Computed values

| compound | space group | system | functional | remark | result | experiment |
|---|---|---|---|---|---|---|
| Li₂NaO₃ | R32, No. 155 | - | RPA@r2SCAN | doubtful: the cell and its end members may not have kept one structure | energy of mixing from LiO and NaO in the P-6m2 structure 111.3 meV/atom | - |
| ordered Si₀.₅Sn₀.₅ | P6̄m2, No. 187 | +2% (0001) biaxial strain | GFN1-xTB (tight binding) | - | energy relative to the unstrained cell 6.125 meV/atom; mean in-plane stress, positive in tension 2.017 GPa | - |
| Cr7Ge | Pm-3 | -1% biaxial strain in the (001) plane | r2SCAN meta-GGA | - | lowest optical phonon at the zone centre (negative if imaginary) 160.3 cm⁻¹ | - |
| GaMo₂C MAX phase | P6₃/mmc, No. 194 | - | r2SCAN meta-GGA | - | lowest optical phonon at the zone centre (negative if imaginary) 80.58 cm⁻¹ | - |
| Zn2C | P63/mmc | - | DFT-LDA | - | lowest optical phonon at the zone centre (negative if imaginary) -30.49 cm⁻¹ | - |
| ZnAgCuSiSTe₃ | P1, No. 1 | - | PBEsol+D3(BJ) | doubtful: it includes the strain energy of another functional's geometry | energy of formation -0.12 eV/atom | - |
| Au₅Ca | F4̄3m, No. 216 | lattice parameters set to SrAu₅ values | HSE12s | - | theoretical band gap 0.00 eV | unstrained Au5Ca (AuBe5 type, F-43m): band gap 0 eV (a metal, no gap) |
| PbBa₄TeSe₄ | I4/m, No. 87 | - | PET-OMAD-S (machine-learned potential) | - | volume 35.2 Å³/atom | - |
| Ir₂CaSiGe | I4mm, No. 107 | - | optPBE-vdW | - | energy of formation -0.78 eV/atom | - |
| ZrSi2C3 | Imm2 | - | HSE06 hybrid DFT | - | theoretical smallest direct gap 1.087 eV | - |
| NaMgAsO4 | I-4 | - | DFT (PBEsol) | - | shear modulus (Hill average) 17.67 GPa; Young's modulus (Hill average) 46.90 GPa; elastic constant C11 75.74 GPa; elastic constant C12 32.97 GPa; elastic constant C13 36.43 GPa | - |
| LaLuO3 | P-6m2 | - | PET-OMat-S+D3(BJ) (machine-learned potential) | - | shear modulus (Hill average) 33.20 GPa; Young's modulus (Hill average) 90.32 GPa; elastic constant C11 140.4 GPa; elastic constant C12 97.53 GPa; elastic constant C13 49.81 GPa; elastic constant C33 322.4 GPa | - |
| Pt₆HfSi₄ | P6̄m2, No. 187 | - | mBEEF | - | energy of formation -0.80 eV/atom | - |
| PbCs₂F₆ | P3̄m1, No. 164 | under 4.5 GPa | DFT (PBEsol) | without LO-TO splitting | top optical phonon 507 cm-1 | - |
| Ga₄LaSr | I4̄m2, No. 119 | - | DFT-LDA | - | density of states within about 0.2 eV of the Fermi level 0.794 states/eV per atom | - |
| B4 ZnO | - | uniaxial [11̄00] strain of +1% | WC | - | theoretical smallest direct gap 0.683 eV | unstrained ZnO (wurtzite, P63mc): band gap 3.2 eV |
| Li₃ClI₂ | Imm2, No. 44 | - | DFT (PBEsol) | - | mean electronic relative permittivity 3.138; long-wavelength refractive index (mean over directions) 1.771 | - |
| NbHf₃CN₃ | Pmmm, No. 47 | - | DFT (PBEsol) | without LO-TO splitting | top optical phonon 629 cm-1 | - |
| CrY₂N | R3̄m, No. 166 | - | HSE12s | - | transverse speed of sound in a polycrystal 2.925 km/s; elastic Debye temperature 350.0 K | - |
| ordered Rb₀.₅Na₀.₅ZnAs | P3̄m1, No. 164 | - | r2SCANh | - | volume 24.8 Å³/atom | - |
| InYS₃ | Cmc2₁, No. 36 | - | DD-r2SCANH | - | theoretical band gap 3.42 eV | - |
| ordered In₀.₆Al₀.₄P₀.₈Sb₀.₂ | Imm2, No. 44 | - | r2SCAN+rVV10 | - | theoretical smallest direct gap 0.899 eV | - |
| CuV₂C | R3m, No. 160 | - | HSE06 hybrid DFT | - | density of states within about 0.2 eV of the Fermi level 0.615 states/eV per atom; mean Fermi velocity 3.425 10⁵ m/s | - |
| HfAs | P4/nmm, No. 129 | - | HISS | doubtful: this method may have relaxed the cell to another structure than the given one | lowest optical phonon at the zone centre (negative if imaginary) 37.95 cm⁻¹ | - |